DFT results

Cd₂Si₂P₃Sb in C2
functional: DFT-PBEsol
orientationally averaged effective hole mass (harmonic average): 0.184 m0
G_VRH: 34.35 GPa
Hill Young's modulus E_H: 88.94 GPa
Hill-averaged Poisson ratio: 0.295
polycrystalline longitudinal sound velocity: 5.118 km s⁻¹